In experiments on Ag2BaGeS4 (I-42m), the density is 4.93 g/cm³ (tetragonal, calculated from X-ray cell). When Ag<sub>2</sub>BaGeS<sub>4</sub> (space group I-42m) is calculated with DFT (r2SCAN), the density is 4.85 g/cc, the decomposition energy (negative if stable) is -33 meV atom⁻¹ and the energy of cohesion is 3.87 eV/atom. We ran DFT (r2SCAN) on CaBeF<sub>4</sub> (space group P2<sub>1</sub>/c) and found that its density is 3.08 g/cc, its decomposition energy (negative if stable) is 15 meV atom⁻¹ and its energy of cohesion is 5.46 eV/atom. When VO2F (space group P32) is calculated with r2SCAN+U, the density is 3.30 g/cc. We ran r2SCAN+rVV10 on Zn(OH)<sub>2</sub>·H<sub>2</sub>O (space group Fdd2) and found that its density is 2.78 g/cc, its decomposition energy (negative if stable) is 12 meV atom⁻¹ and its energy of cohesion is 3.65 eV/atom. Experiment gives SiBr4 (phase not stated) a density of 3.292 g/cm³ (202 K). We ran r2SCAN+D4 on β-SiBr<sub>4</sub> and found that its density is 3.39 g/cc and its decomposition energy (negative if stable) is -123 meV atom⁻¹. When MnVTe<sub>2</sub> (space group R-3m) is calculated with r2SCAN+rVV10, the density is 6.31 g/cc, the decomposition energy (negative if stable) is 80 meV atom⁻¹ and the energy of cohesion is 3.87 eV/atom. When CeRh<sub>3</sub>C (space group Pm-3m) is calculated with DFT (r2SCAN), the density is 10.32 g/cc and the energy of cohesion is 5.99 eV/atom. We ran DFT (r2SCAN) on WOs<sub>2</sub>Rh<sub>2</sub> (space group Cmcm) and found that its density is 18.08 g/cc, its energy of cohesion is 7.12 eV/atom and its density of states at the Fermi level is 0.57 per eV per atom. When Cs<sub>2</sub>CrVCl<sub>6</sub> (space group P4<sub>2</sub>/mcm) is calculated with r2SCAN+U, the density is 3.67 g/cc and the decomposition energy (negative if stable) is 59 meV atom⁻¹. We ran DFT (r2SCAN) on La3GdO6 (space group P-3m1) and found that its density is 7.00 g/cc, its decomposition energy (negative if stable) is 19 meV atom⁻¹ and its energy of cohesion is 6.96 eV/atom. We ran r2SCAN+rVV10 on K<sub>2</sub>PbS<sub>3</sub> (space group Cc) (spin-paired calculation) and found that its density is 3.52 g/cc and its energy of cohesion is 3.22 eV/atom. When K<sub>2</sub>NaNiF<sub>6</sub> (space group I4/mmm) is calculated with DFT (r2SCAN), the density is 3.35 g/cc, the decomposition energy (negative if stable) is -30 meV atom⁻¹ and the energy of cohesion is 3.97 eV/atom. As measured, ZnMoO4 (P-1) has a density of 4.34 g/cm³. When ZnMoO<sub>4</sub> (space group P6<sub>3</sub>mc) is calculated with DFT (r2SCAN), the density is 2.45 g/cc, the decomposition energy (negative if stable) is 43 meV atom⁻¹ and the energy of cohesion is 5.02 eV/atom. When ReSbTe (space group C2/m) is calculated with r2SCAN+rVV10, the density is 9.81 g/cc, the energy of cohesion is 4.32 eV/atom and the density of states at the Fermi level is 0.37 per eV per atom. We ran DFT (r2SCAN) on Fe<sub>6</sub>GeSi (space group P4/mmm) and found that its density is 8.22 g/cc and its energy of cohesion is 4.62 eV/atom. We ran DFT (r2SCAN) on Cs<sub>2</sub>La<sub>2</sub>Ti<sub>3</sub>O<sub>10</sub> (space group I4/mmm) and found that its density is 5.67 g/cc and its energy of cohesion is 6.32 eV/atom. We ran DFT (r2SCAN) on O3-LiMoO<sub>2</sub> and found that its density is 6.30 g/cc, its decomposition energy (negative if stable) is 103 meV atom⁻¹, its energy of cohesion is 5.23 eV/atom and its density of states at the Fermi level is 0.23 per eV per atom. We ran r2SCAN+U+rVV10 on VMoF<sub>6</sub> (space group P4/mmm) and found that its density is 3.41 g/cc. We ran r2SCAN+rVV10 on Al3O4F (space group P-3) and found that its density is 3.82 g/cc, its decomposition energy (negative if stable) is 26 meV atom⁻¹ and its energy of cohesion is 6.37 eV/atom. We ran DFT (r2SCAN) on KVO2 (space group Pna21) and found that its density is 3.17 g/cc, its decomposition energy (negative if stable) is 108 meV atom⁻¹ and its energy of cohesion is 5.03 eV/atom. We ran r2SCAN+rVV10 on Hf<sub>2</sub>SnTeSe<sub>4</sub> (space group P3m1) and found that its density is 6.84 g/cc, its decomposition energy (negative if stable) is 59 meV atom⁻¹, its energy of cohesion is 4.94 eV/atom and its density of states at the Fermi level is 0.13 per eV per atom. When CsZrCl<sub>3</sub> (space group P-6m2) is calculated with DFT (r2SCAN), the density is 3.71 g/cc, the decomposition energy (negative if stable) is 113 meV atom⁻¹ and the energy of cohesion is 4.05 eV/atom. When BeTi<sub>2</sub>N<sub>3</sub> (space group P2/m) is calculated with r2SCAN+rVV10, the density is 4.49 g/cc, the energy of cohesion is 6.32 eV/atom and the density of states at the Fermi level is 0.256 per eV per atom. As measured, CuInS2 (I-42d) has a density of 4.75 g/cm³ (chalcopyrite). When chalcopyrite CuInS<sub>2</sub> is calculated with DFT (r2SCAN), the density is 4.75 g/cc, the decomposition energy (negative if stable) is -43 meV atom⁻¹ and the energy of cohesion is 3.68 eV/atom.